Calculated properties

bare GaN(10-10), F atom (bonded to N of the surface) of reacted SF6 (split into F3S (on N), F (on N) and 2 × F (on Ga)), coverage 1.01 per nm² by r²SCAN ΔSCF on r²SCAN+rVV10 geometries (remark: not checked against measurements; other products may be lower; less sure, as electrons probably drifted into a level that the hole pulls down) -> chemical shift ΔE_b of the fluorine 1s binding energy relative to fluorine bonded to sulfur in SF₆ vapour -4.28 eV, screening contribution to the F 1s binding energy shift with respect to F bound to S in gaseous SF₆ -3.18 eV
bare (010) β-Ga₂O₃, F atom (bonded to 2 Ga of the surface) of reacted MoF6 (split into F4Mo (on Ga and O) and 2 × F (on Ga)), adsorbed at an areal density of 0.73/nm² by r²SCAN ΔSCF on r²SCAN+rVV10 geometries (remark: not checked against measurements; the surface is metastable, as it has a lower form; other products may be lower) -> chemical shift ΔE_b of the fluorine 1s binding energy relative to fluorine bonded to molybdenum in MoF₆ vapour -1.88 eV, initial-state contribution to the F 1s core-level shift relative to F bonded to Mo in gas-phase MoF₆ -1.17 eV, screening contribution to the F 1s binding energy shift with respect to F bound to Mo in gaseous MoF₆ -0.71 eV
AlN(10-10), with one OH on each top Al and one H on each top N, F atom (bonded to W; one of 5 alike) of intact adsorbed WF6, coverage 1.08 per nm² by PBEsol ΔSCF on r²SCAN+rVV10 geometries (remark: not checked against measurements; the surface is metastable, as it has a lower form; partly dissociated, with a bond stretched by over 18%; at best metastable, as a reacted form is lower; a bond of the surface opens) -> chemical shift ΔE_b of the fluorine 1s binding energy relative to fluorine bonded to tungsten in WF₆ vapour -3.05 eV
Ge, bismuth–fluorine defect pair (Bi_{Ge}–Fᵢ), at the measured lattice, charge 0, atom: F with 4 Ge at 1.94 to 2.51 Å, part of the defect by PBEsol ΔSCF on r²SCAN geometries (remark: such values missed their lab check, which had only other elements; one k-point can split like atoms by about 0.3 eV) -> F 1s core-level shift with respect to the fluorine interstitial in the -1 charge state 1.25 eV
SiO₂(101) (α-cristobalite, single SiOH: 4.9 nm⁻²), F atom (in a molecule with no bond to the surface; bonded to I; F-I 1.89 Å; one of 4 alike) of intact adsorbed IF5, adsorbed at an areal density of 0.61/nm² by HSE06 ΔSCF on r²SCAN+rVV10 geometries (remark: not checked against measurements) -> ΔBE F 1s vs. gaseous IF₅ reference (F bonded to I, r(F–I) 1.89 Å) -1.18 eV
hydroxylated (0001) surface of α-Al₂O₃ with a bridging OH density of 15.3 nm⁻², F atom (in a molecule with no bond to the surface; bonded to Cl) of intact adsorbed ClF3, adsorbed at an areal density of 0.73/nm² by r²SCAN ΔSCF on r²SCAN+rVV10 geometries (remark: not checked against measurements; less sure, as electrons probably drifted into a level that the hole pulls down; a charge-transfer final state, so the main line may lie higher) -> F 1s core-level shift relative to F bonded to Cl in gas-phase ClF₃ (heavy-atom neighbor at 1.61 Å) -5.18 eV, final-state (screening) part of the F 1s shift (relative to F bonded to Cl in gaseous ClF3, 1.61 Å from its heavy neighbour) -2.59 eV
4H-CSi, carbon–fluorine defect pair (C_{Si}–F_{C}), 4H polytype, charge -3, on the Si site with 4 C at 1.89 to 1.90 Å, atom: F with 1 C at 1.42 Å, part of the defect by r²SCAN ΔSCF (remark: such values missed their lab check, which had only other elements) -> F 1s core-level shift with respect to F_C in the +1 charge state -4.23 eV, F 1s initial-state CLS vs. F_C (q = +1) -4.08 eV, final-state screening term in ΔE_B(F 1s) relative to F_C(q = +1) -0.15 eV
alpha-SnO (P4/nmm), F on O's site next to N on O's site, charge 0, atom: F with 4 Sn at 2.30 to 2.44 Å, 3 O at 2.57 to 2.64 Å and 1 N at 2.75 Å, part of the defect by PBEsol ΔSCF on r²SCAN geometries (remark: such values missed their lab check, which had only other elements) -> F 1s core-level shift with respect to F_O in the +1 charge state -0.23 eV
fluorinated wurtzite ZnO(101̄0) slab, 11.9 F per nm², F atom (in F5Mo; bonded to Mo, and to Zn of the surface; F-Mo 2.09 Å, F-surface Zn 1.91 Å) of reacted MoF6 (split into F5MoO (with O from the slab, on Zn) and F (on Zn)), adsorbed at an areal density of 0.75/nm² by r²SCAN ΔSCF on r²SCAN+rVV10 geometries (remark: not checked against measurements; the surface is metastable, as it has a lower form; other products may be lower) -> chemical shift ΔE_b of the fluorine 1s binding energy relative to fluorine bonded to molybdenum in MoF₆ vapour -1.72 eV, initial-state contribution to the F 1s core-level shift relative to F bonded to Mo in gas-phase MoF₆ -1.15 eV, screening contribution to the F 1s binding energy shift with respect to F bound to Mo in gaseous MoF₆ -0.57 eV
wurtzite BeO, fluorine–vacancy defect pair (F_{O}–V_{Be}), charge -1, atom: F with 3 Be at 1.68 to 1.70 Å, part of the defect by PBEsol ΔSCF on r²SCAN geometries (remark: such values missed their lab check, which had only other elements) -> F 1s core-level shift with respect to F_O in the +1 charge state -1.52 eV
rutile TiO2 (P42/mnm), F on O's site next to a vacancy of O, charge +3, atom: F with 3 Ti at 2.07 to 2.17 Å and 3 O at 2.59 to 2.65 Å, part of the defect by HSE06 ΔSCF on r²SCAN geometries (remark: such values missed their lab check, which had only other elements) -> F 1s core-level shift with respect to F_O in the +1 charge state 0.13 eV
clean Co(0001) surface, F atom (bonded to C; one of 6 alike) of intact adsorbed hexafluorobutadiene, adsorbed at an areal density of 1.19/nm² by r²SCAN ΔSCF on r²SCAN+rVV10 geometries (remark: not checked against measurements) -> ΔE_B(F 1s) + Φ(adsorbate-free surface), relative to the average over 6 F bonded to C in gaseous C₄F₆ -3.35 eV, initial-state part of the F 1s shift (relative to F bonded to C in gaseous C4F6, a mean over 6 such atoms, after adding the adsorbate-free surface's work function) -0.42 eV, final-state (screening) part of the F 1s shift (relative to F bonded to C in gaseous C4F6, a mean over 6 such atoms, after adding the adsorbate-free surface's work function) -2.93 eV
InGaZnO₄ (amorphous, 6.9 surface OH per nm²), F atom (bonded to In of the surface; F-surface In 2.15 Å) of reacted ClF3 (split into ClF2O (with O from the slab, on In) and F (on In)), adsorbed at an areal density of 0.86/nm² by HSE06 ΔSCF on r²SCAN+rVV10 geometries (remark: not checked against measurements; one small patch, and a learned potential made the glass; the surface is metastable, as it has a lower form; other products may be lower) -> F 1s BE shift from the 3-atom average of F bonded to Cl in gas-phase ClF₃ -4.95 eV